Computed values

an adlayer of Me-amd on Ru(10-11), 1.59 nm² cell, Me-amd: N,N'-dimethylacetamidinate
functional: r²SCAN+rVV10//rev-vdW-DF2
remark: not checked against measurements; a forced packing, past saturation
mean formation energy per adsorbate (4.4 per nm², against CH4(g), NH3(g) and H2(g)): 3.94 eV

gaseous TiH2Cl⁺, triplet, rearranged, cation of: chlorodihydridotitanium
functional: r²SCAN-D4//ωB97X-D3(BJ)
remark: the singlet is spin-contaminated, so the true gap is probably about twice this
electronic energy of the singlet relative to the triplet: 0.42 eV

amorphous In-Ga oxide (In:Ga = 1:2), Ga atom (bonded to 6 O at 1.87 to 2.13 Å), defect-free, quenched sample 2
functional: r2SCAN
remark: such values missed their lab check; a learned potential made the glass
quadrupole coupling C_Q of ⁷¹Ga: -24.8 MHz
field-gradient asymmetry η: 0.25

(001) face of silicon (2×1 structure, rest of the surface covered with H), band of the Sb-H stretch of SbH2 bonded to Ge (2 modes per cell) at the reacting site after the step SbH3(g) → SbH2* + H* (at the two atoms of one dimer (bare Ge and bare Ge)), 2.4 nm² surface cell
functional: r²SCAN+rVV10
remark: not checked against measurements; this method's intensities are noisy on Si and Ge, and weak ones by twofold or more; the product may have lower forms
infrared intensity (per cell, field normal to the surface): 11 km/mol

initially bare NiAl(110), after adsorbing 8.7 F per nm², removal of one surface atom as AlF3(g), 0.92 nm² cell
functional: r²SCAN+rVV10
remark: not checked against measurements; a rebuilt layer, which a real surface needn't reach; an upper bound
removal energy (at the easiest site found, with any ligands taken from the surface): 4.21 eV

low-density amorphous InGaZnO4 (5.53 g/cm³), O atom (bonded to 1 In and 2 Ga; to 1 In and 3 Ga without the defect; 3.28 Å from the defect) at interstitial H (charge -1; as a hydroxyl; nearest metals In at 2.5 Å, In at 2.7 Å, Ga at 2.9 Å, In at 3.0 Å and Ga at 3.0 Å)
functional: LAK on r²SCAN geometries
remark: such values missed their lab check; a learned potential made the glass; it may ionize in a larger cell; metals trap two of the electrons, and in HSE06 such forms are almost never as stable as charge +1
quadrupole coupling C_Q of ¹⁷O: 3.92 MHz

TiN(001)/a-HfO2/TiN(001) (+5.2 O/nm²), interstitial C (in the electrode's outer plane; nearest its centre are C at 0.0 Å, N at 1.3 Å and Ti at 2.0 Å) in a stack
functional: PBEsol on r²SCAN geometries
remark: atoms' shifts narrowly missed their lab check; one small model of the interface; the stack has a lower, rebuilt form; includes a wider rearrangement of the stack; atoms move off their sites
initial-state Ti 2p binding-energy shift caused by the defect (one atom 3.1 Å from the defect's centre): 0.28 eV

α-As2Se3, Hf_{As}, 4e Wyckoff site, 3 Se neighbours, mean distance 2.42 Å
functional: HSE06
remark: spin-orbit coupling matters here, and is left out; less sure for a partly filled d or f shell; a charge may not be stable; this method missed its lab check
transition level above valence band (+1/0): 1.41 eV
transition level below conduction band (+1/0): 0.64 eV
transition level above valence band (0/-1): 1.63 eV
transition level below conduction band (0/-1): 0.43 eV
transition level above valence band (-1/-2): 1.80 eV
transition level below conduction band (-1/-2): 0.25 eV

the aqueous cleavage of the Si-N bond of Si(OH)-NH at a corner of the cage Si4(NH)6, whose other corners bear H (a cluster model of silicon nitride) by water, 3 further explicit waters, in pure water, direct path with no adduct
functional: LC-ωPBE-D3(BJ)/SMD//B3LYP-D4
remark: this method missed its lab check; the change with temperature is unreliable; ωB97M-V's Si-N barriers are far below those from measured etch rates
log10 of the Eyring rate per bond in s⁻¹ (80 °C, in pure water): 3.3
log10 of the Eyring rate per bond in s⁻¹ (160 °C, in pure water): 3.4

a-SiO2 (free OH termination) + 5.5 HCl(ads)/nm² in a rearranged geometry, reaction HCl(g) → HCl(surface, split or whole), 1.45 nm² supercell
functional: RPBE//r²SCAN+rVV10
remark: not checked against measurements; a rebuilt layer, which a real surface needn't reach; its edge-sharing tetrahedra may be unusually reactive; one patch of a glass that a learned potential made
mean reaction energy (from zero up to this coverage): -0.45 eV
mean reaction energy (from 4.1 per nm² up to this coverage): 0.00 eV

dissociation of adsorbed Si2H6 into adsorbed SiH3SiH2 and H on O-covered, Si-terminated tetragonal MoSi2(112) (12.1 O nm⁻²), supercell area of 1.24 nm²
functional: harmonic transition-state theory on RPBE//rev-vdW-DF2
remark: the surface itself rearranges; the layer has a lower arrangement that the search missed; may include a further rebuilding of the surface
log10 of the forward rate constant in s⁻¹ (200 °C): 0.5
log10 of the forward rate constant in s⁻¹ (300 °C): 2.6
log10 of the forward rate constant in s⁻¹ (400 °C): 4.1
log10 of the backward rate constant in s⁻¹ (300 °C, per site at unit coverages): 3.3

gas-phase protolysis Ru(C2H5)Cp(CO)2 + CH3OH → Ru(C2H5)(CH3O)(CO)2 + CpH
functional: ωB97X-D3(BJ)
Ru-C distance (reacting bond in the first reactant): 2.25 Å
Ru-C Mayer bond order (reacting bond in the first reactant): 1.82
Hirshfeld charge on the Ru in the first reactant: 0.33 e
H-O distance (reacting bond in the second reactant): 0.96 Å
H-O Mayer bond order (reacting bond in the second reactant): 0.98

bare Pt(111), one impact of a neutral 14.3 eV Xe atom, incident at 45° from the normal, on a line that passes 1.17 Å from Pt at the top and 1.94 Å from Pt at the top, slab at 0 K, at the moment of the greatest force on the projectile
functional: r²SCAN+rVV10 on r²SCAN geometries
remark: not checked against measurements; one trajectory, not a mean
potential energy (relative to the slab at rest and the projectile far away): 5.61 eV

β-Ga2O3(010) prehydroxylated to 5.8 terminal and 5.8 bridging OH per nm² and then modified by exchanging 11.6 OH per nm² for Cl, 1.37 nm² supercell
functional: r²SCAN+rVV10
remark: a rebuilt layer, which a real surface needn't reach; from a provisional projection
mean ICOHP of the intact back bonds to O before the modification (surface Ga bonded to 1 Cl of the added atoms): -5.34 eV
mean ICOHP of the intact back bonds to O after the modification (surface Ga bonded to 1 Cl of the added atoms): -5.33 eV

o-HfO2 (Pca2₁, polar), (101) layer biaxially strained by 0%
functional: r2SCAN
remark: not checked against measurements
mean static permittivity (at fixed strain): 21.6
static permittivity normal to the film (at fixed strain): 20.6
mean optical permittivity: 4.71
static permittivity along the long axis a (at fixed strain): 19.2
static permittivity along b (at fixed strain): 23.7
static permittivity along the polar axis c (at fixed strain): 22.0

cubic diamond (C), (V_{C} + B_{C}) complex, charge -1, spin 1, about C3v symmetry, nucleus: C with 4 C at 1.54 to 1.56 Å, 2.46 Å from the atom with the most spin, mean of 3 alike
functional: PBEsol on HSE06 geometries
isotropic ¹³C hyperfine coupling a: 12.3 MHz
axial ¹³C hyperfine coupling b (A∥ = a + 2b): 1.83 MHz
net spin on the atom (in its Voronoi cell): 0.028 electrons